Computed values

According to GGA-PBEsol, interstitial C at the Σ27 35.4° asymmetric GB (1 $\bar{4}$ 1)/($\bar{1}$1 $\bar{4}$ 5) in fcc Rh (site 2 of 129, sorted from most to least stable with an ML potential, 1.09 solute atoms nm⁻²) (remark: not checked against measurements) has a solute segregation energy with respect to the most stable solute site in bulk Rh (negative for attraction) of -0.95 eV.